DFT results

r2SCAN meta-GGA predicts that W on the Mo site (W_Mo) in V₂Mo₂Al₃ [R3̄m] (1 of 8 replaced) has a density of states within about 0.4 eV of the Fermi energy of 0.584 states/eV per atom.

mBEEF predicts that a neutral interstitial H atom (Hᵢ) in AgVF₆ [C2/m] (32-atom supercell) has a net spin magnetization integrated over the cell of 1 μB and a largest atomic spin magnetic moment of 0.787 μB.

DFT (PBEsol) predicts that the (101̄1) facet of corundum-type vanadium sesquioxide (4.0 Å thin film) (remark: doubtful) has a work function Φ of 4.3 eV. In the lab, V2O3 (R-3c) shows a work function of 4.9 eV (average for clean surface).

r2SCAN meta-GGA predicts that Si on the P site (Si_P) in B₄PAs₂Sb [Pmm2] (1 of 8 replaced) has a lattice parameter a of 3.417 Å, a b-axis lattice constant of 3.419 Å, a cell parameter along the c axis of 9.725 Å, a mean distance between the dopant and its 4 nearest neighbours of 2.068 Å and a change in average atomic volume of 0.196 %.

SCAN gives the (001) surface of LaPbO2Cl [P21/m] (15.8 Å film) a VBM depth below vacuum of 5.4 eV.

DFT (PBEsol) gives Co on the Cu site (Co_Cu) in Ni₃CuAl₄ [Pmmm] (1 of 4 replaced) a density of states within about 0.4 eV of the Fermi energy of 0.391 states/eV per atom.

DFT (PBEsol) predicts that YInSe2 [R3m] has a GH of 21.16 GPa, an aggregate Young's modulus Y (VRH) of 54.22 GPa, an elastic tensor component C11 of 66.38 GPa, an elastic tensor component C12 of 23.99 GPa and an elastic tensor component C13 of 27.87 GPa.

DFT (PBEsol) gives a neutral Nb vacancy (V_Nb) (site 2 of 3) in Nb₇Rh [R3̄m] (32-atom supercell) a density of states within about 0.4 eV of the Fermi energy of 0.912 states/eV per atom.

r2SCAN meta-GGA gives Pb on the Zr site (Pb_Zr) in LaZrN₂ [R3̄m] (1 of 7 replaced) a lattice parameter a of 3.461 Å, a cell parameter along the c axis of 17.48 Å, a mean distance between the dopant and its 6 nearest neighbours of 2.611 Å and a change in average atomic volume of 3.310 %.

vdW-DF-cx predicts that Pt₅Ag₃ [Amm2] has a density of states within about 0.4 eV of the Fermi energy of 0.768 states/eV per atom.

r2SCAN meta-GGA gives a neutral Cu vacancy (3-fold site) in Cu8O7 [I-4m2] (30-atom cell) a mean outward displacement of first-shell atoms from the defect site of 0.207 Å and a maximum host-atom displacement of 0.320 Å.

DFT (PBEsol) predicts that Be₂ZnCdSi₄P₈ [C2] has a formation energy per atom of -0.2 eV atom⁻¹.

HSEsol predicts that Ga on the Fe site (Ga_Fe) in Heusler Co₂FeSi (1 of 8 replaced) has a density of states within about 0.4 eV of the Fermi energy of 0.115 states/eV per atom, a DOS spin polarization near EF of 98.97 %, a net spin magnetization integrated over the cell of 43 μB and a largest atomic spin magnetic moment of 3.284 μB.

SevenNet-0 (machine-learned potential) gives In on the Sn site (In_Sn) in La₄Ag₃Sn [I4/mmm] (1 of 4 replaced) a substitution energy E_sub of 0.6 eV.

r2SCAN meta-GGA gives Ti on the Hf site (Ti_Hf) in Hf₂Ge [I4/mcm] (1 of 16 replaced) a density of states within about 0.4 eV of the Fermi energy of 0.401 states/eV per atom.

DFT (PBEsol) gives La₂Cu₂Ga [P4/mbm] a density of states within about 0.4 eV of the Fermi energy of 0.752 states/eV per atom.